| Formula | Case | Method | Remark | Result |
|---|---|---|---|---|
| reaction SiF* → F* + Si* on Ni/Si-terminated NiSi(010) (axes b < a < c) | - | optB88-vdW//rev-vdW-DF2 | the same calculation in rev-vdW-DF2 missed its lab check | ETS − EIS, with the adsorbed reactant as initial state 0.77 eV |
| surface reaction MoO2Cl_ads → MoOCl_ads + O_ads on single-crystal Mo(110) | - | rev-vdW-DF2 | this method missed its lab check | ETS − EIS, with the adsorbed reactant as initial state 0.37 eV |
| the reaction Mo(NH2)Cl* → MoCl* + NH2* on Mo/N-terminated β-Mo2N(001) | - | rev-vdW-DF2 | this method missed its lab check; the program warned about an electronic state | ETS − EIS, with the adsorbed reactant as initial state 1.18 eV |
| Zn–acac bond cleavage (Zn(acac)* → Zn* + acac*) on the Rh(111) facet | acac: acetylacetonate | rev-vdW-DF2 | this method missed its lab check | ETS − EIS, with the adsorbed reactant as initial state 0.36 eV |
| the reaction SiHI* → SiH* + I* on Si-terminated tetragonal MoSi2(112) | - | rev-vdW-DF2 | this method missed its lab check; the surface itself rearranges | ETS − EIS, with the adsorbed reactant as initial state 0.13 eV |
| fragmentation of adsorbed Si3H8 into SiH3SiH2 and SiH3 adspecies on Si-terminated TaSi2(10-12) | - | rev-vdW-DF2 | this method missed its lab check; the barrier may be too low, as DFT didn't follow the whole path; it probably has a faster way to split; an earlier saddle may be higher; the top lies below the separated reactants or products | ETS − EIS, with the adsorbed reactant as initial state -0.09 eV; transition-state energy referenced to the vapour-phase reactant -1.24 eV |
| surface reaction NbCl(ads) → Nb(ads) + Cl(ads) on Si-terminated NbSi2(10-12) | - | rev-vdW-DF2 | this method missed its lab check | ETS − EIS, with the adsorbed reactant as initial state 1.20 eV |
| the reaction Al(CH3)3* → Al(CH3)2* + CH3* on Ru(0001) precovered with 5.9 CH3 per nm² | 1.02 nm² cell | r²SCAN+rVV10//rev-vdW-DF2 | the same calculation in rev-vdW-DF2 missed its lab check on clean surfaces' barriers; the layer rearranges into a higher form than its reference, and a lower one may exist | ETS − EIS, with the adsorbed reactant as initial state 0.37 eV; transition-state energy referenced to the vapour-phase reactant -1.06 eV |
| reaction AlH2(Cp)* → AlH(Cp)* + H* on Al-terminated θ-CuAl2(001) | - | optB88-vdW//rev-vdW-DF2 | the same calculation in rev-vdW-DF2 missed its lab check; the saddle is mainly another motion than the bond's breaking | ETS − EIS, with the adsorbed reactant as initial state 0.68 eV; transition-state energy referenced to the vapour-phase reactant -1.08 eV |
| surface dissociation step C2H2(ad) → 2 CH(ad) on Ti5Si3(0001), Si/Ti termination | - | RPBE//rev-vdW-DF2 | its magnetic state may differ from rev-vdW-DF2's; the program warned about an electronic state; the saddle has no imaginary mode on a rigid slab; the barrier may be too low, as DFT didn't follow the whole path | ETS − EIS, with the adsorbed reactant as initial state 1.82 eV |
| the reaction CoH(PF3)* → Co(PF3)* + H* on Co(0001) | - | rev-vdW-DF2 | this method missed its lab check; a ligand is bound by another atom than usual | ETS − EIS, with the adsorbed reactant as initial state 0.08 eV |
| the reaction CH3Br* → CH3* + Br* on Si-terminated Mo3Si(110) | - | RPBE//rev-vdW-DF2 | - | ETS − EIS, with the adsorbed reactant as initial state 1.01 eV; transition-state energy referenced to the vapour-phase reactant 1.00 eV |